Computed values

[r²SCAN] Mg2Ir5BeB2 (P4/mbm, tetragonal): minimum unscreened plasma energy over polarizations = 3.86 eV, lowest plasmon excitation energy = 22.57 eV
[HSE06] galena (PbS) (Fm-3m, cubic), chromium at an interstitial site (remark: further charges may be stable): ZPL of the conduction-band-to-defect transition (initial charge state +2) = 0.44 eV, relaxation energy E_rel (electron capture, initial charge +2) = 0.42 eV, mean phonon energy Eph for capture of an electron by the +2 charge state = 21 meV, lower bound to the Huang-Rhys S factor for electron capture at a centre in charge state +2 = 19.8, classical electron capture barrier ΔEb (initial charge +2) = 0.00 eV